Formula, Symmetry, System, Functional, Average lattice thermal conductivity at 300 K [W m⁻¹ K⁻¹], "κL (⊥ c, 300 K) [W m⁻¹ K⁻¹]", Orientation-averaged phonon thermal conductivity at 300 K for isotopically pure material [W m⁻¹ K⁻¹]
GaAl2PAs2, I-4m2, +2% uniaxial strain along [001], PET-MAD-S 1.6 (machine-learned potential), 33.80, 38.10, 34.27